| crystal | symmetry | theory | V/N [Å³ per atom] |
|---|---|---|---|
| Co3CuGe4 | R3 | r2SCAN meta-GGA | 13 |
| olivine-type SnMg2S4 | - | r2SCAN+rVV10 | 22 |
| monoclinic BeNa2SiSe4 | C2 | r2SCAN meta-GGA | 23 |
| GdWN3 | Pna21 | r2SCAN meta-GGA | 12 |
| tetragonal HfMgAs2 | I41/amd | r2SCAN meta-GGA | 20 |
| orthorhombic Al2MnO5 | Cmcm | r2SCAN meta-GGA | 10 |
| Li4CuGa2SbS8 | Pc | r2SCAN+rVV10 | 20 |
| cubic AlBe2Ir | F-43m | r2SCAN meta-GGA | 11 |
| monoclinic Cu2SiTe3 | Cc | HSE06 hybrid DFT | 26 |
| orthorhombic FeLa2B10 | Pbam | r2SCAN meta-GGA | 11 |
| monoclinic TaBa2K3O6 | C2/m | r2SCAN+rVV10 | 18 |
| NaGaTe2 | Fdd2 | r2SCAN+rVV10 | 31 |